Formula; Symmetry; Case; Method; Remark; Result
α-quartz silica; -; C-for-O substitution, charge -1, spin 1/2, about C1 symmetry, nucleus: Si with 3 O at 1.64 to 1.65 Å and 1 C at 1.74 Å, 1.74 Å from the atom with the most spin; PBEsol on HSE06 geometries; -; Voronoi spin population of the atom 0.043 electrons
zinc-blende Si0.5Ge0.5; -; vacancy on the Ge sublattice, an ordered alloy, charge -1, spin 1/2, about Cs symmetry, nucleus: Si with 4 Ge at 2.40 to 2.43 Å, 4.14 Å from the atom with the most spin; DD-PBE0 on HSE06 geometries; "a lower, rearranged state exists; the state is in doubt; the ground state is unsure"; Voronoi spin population of the atom 0.036 electrons
diamond cubic silicon; Fd-3m, No. 227; complex formed by a lattice vacancy and S at a substitutional site, charge +1, spin 1/2, about Cs symmetry, nucleus: Si with 4 Si at 2.35 to 2.36 Å, 3.83 Å from the atom with the most spin, mean of 2 alike; DD-PBE0 on HSE06 geometries; -; Voronoi spin population of the atom 0.037 electrons
ordered Hf0.5Zr0.5O2; Pc, No. 7; F-for-O substitution, polar orthorhombic phase, Hf and Zr in alternate (001) planes, charge 0, spin 1/2, on the O site with 1 Hf and 2 Zr at a mean 2.11 Å, about C1 symmetry, nucleus: Hf with 7 O at 2.05 to 2.25 Å, 3.25 Å from the atom with the most spin; r2SCAN on HSE06 geometries; -; Voronoi spin population of the atom 0.074 electrons
hafnon (hafnium silicate); -; N-for-O substitution, charge +2, spin 1/2, about C1 symmetry, nucleus: Hf with 7 O at 2.01 to 2.46 Å and 1 N at 2.19 Å, 2.19 Å from the atom with the most spin; HSE; a lower, rearranged state exists; "Voronoi spin population of the atom -0.007 electrons; integrated d spin density inside the atomic PAW sphere -0.008 electrons"
4H-SiC; P63mc; Si on C's site, 4H polytype, charge +1, spin 1/2, on the quasi-cubic site of C, about C1 symmetry, nucleus: Si with 4 C at 1.88 to 1.90 Å, 4.78 Å from the atom with the most spin; DD-PBE0 on HSE06 geometries; -; Voronoi spin population of the atom 0.014 electrons
ferroelectric orthorhombic hafnium oxide; -; complex formed by a H interstitial and a H interstitial, charge +1, spin 1/2, about C1 symmetry, nucleus: Hf with 7 O at 2.03 to 2.27 Å, 4.65 Å from the atom with the most spin; DD-PBE0 on HSE06 geometries; "this charge is never the stable one; the electron may be partly the host's own"; Voronoi spin population of the atom 0.008 electrons
sapphire (alumina); -; C-for-Al substitution, charge 0, spin 1/2, about C3 symmetry, nucleus: Al with 6 O at 1.76 to 2.19 Å, 2.95 Å from the atom with the most spin, mean of 3 alike; PBEsol on HSE06 geometries; -; Voronoi spin population of the atom 0.004 electrons
β-silicon nitride; P6_3/m, No. 176; Fe interstitial, charge +2, spin 2, about Ci symmetry, nucleus: Si with 4 N at 1.70 to 1.77 Å, 2.83 Å from the atom with the most spin, mean of 2 alike, the higher in isotropic coupling's size of 2 such; DD-PBE0 on HSE06 geometries; -; Voronoi spin population of the atom -0.001 electrons
sinoite (disilicon dinitride oxide); -; complex formed by a vacancy on the O sublattice and a C-for-N substitution, charge +2, spin 1/2, about C1 symmetry, nucleus: C with 3 Si at 1.80 to 1.81 Å, part of the defect and with the most spin; r2SCAN on HSE06 geometries; -; Voronoi spin population of the atom 0.789 electrons
monoclinic zirconia; -; Cu-for-Zr substitution, charge +1, spin 1, about C1 symmetry, nucleus: Zr with 7 O at 2.07 to 2.19 Å, 4.46 Å from the atom with the most spin; DD-PBE0 on HSE06 geometries; a lower, rearranged state exists; Voronoi spin population of the atom -0.019 electrons
β-gallium oxide; -; complex formed by a N-for-O substitution and a F-for-O substitution, charge +1, spin 1/2, on the O site with 3 Ga at a mean 1.91 Å and the O site with 3 Ga at a mean 1.87 Å, about C1 symmetry, nucleus: Ga with 1 N at 1.93 Å and 4 O at 1.94 to 2.08 Å, 1.93 Å from the atom with the most spin; PBEsol on HSE06 geometries; -; Voronoi spin population of the atom -0.002 electrons